{"formula": "ZrO2(-111) (monoclinic, fluorinated surface, 18.0 F/nm²)", "case": "reaction Zr* + 4 F* + 2 HBr(g) → Zr vacancy + ZrF2Br2(g) + 2 HF(g) at a top Zr atom (originally bonded to 6 F; already out on the surface, 6.4 Å from its lattice site), rebuilt surface, 1.33 nm² simulation cell", "xc": "ωB97M-V//r2SCAN+rVV10", "remark": "r2SCAN+rVV10 missed its lab check on which materials etch; the surface has many rebuilt forms, and lower ones may exist; the surface is metastable, as it has a lower form", "net reaction energy per atom removed [eV]": 2.96}
{"formula": "a-ZrF4", "case": "reaction Zr* + 4 F* + 2 SiBr4(g) → Zr vacancy + ZrF2Br2(g) + 2 SiFBr3(g) at a top Zr atom (originally bonded to 6 F), in-plane supercell area: 1.39 nm2", "xc": "r2SCAN+rVV10", "remark": "this method missed its lab check on which materials etch; one site of one small amorphous model", "net reaction energy per atom removed [eV]": 2.23}
{"formula": "α-AlF3(01-12) with one extra AlF3 formula unit", "case": "reaction Al* + 3 F* + 2 N2H4(g) → AlF3(N2H4)2(g) at the added Al atom (originally bonded to 5 F), in-plane supercell area: 1.92 nm2", "xc": "RPBE//r2SCAN+rVV10", "remark": "not checked against measurements", "net reaction energy per atom removed [eV]": -0.30}